Calculated properties

- NbV4Ir (F-43m, #216), lattice fixed to that of NbV4Co: PBEsol DOS within ~0.2 eV of EF 1.250 states/eV per atom
- Li2AgIn (F-43m, #216): LAK DOS within ~0.2 eV of EF 0.303 states/eV per atom, mean Fermi velocity ⟨vF⟩ 11.09 10⁵ m/s
- ZrAu2Al (Fm-3m): r2SCAN DOS within ~0.2 eV of EF 0.322 states/eV per atom, Voigt–Reuss–Hill shear modulus 21.31 GPa, VRH-averaged elastic modulus E 61.04 GPa, C11 164.9 GPa, C12 143.2 GPa, C44 33.38 GPa
- RuCo4Ni3 (Pmmm, #47): mBEEF DOS within ~0.2 eV of EF 0.849 states/eV per atom, spin polarisation near the Fermi level -39.07 %, max. atomic spin moment ms 1.998 μ_B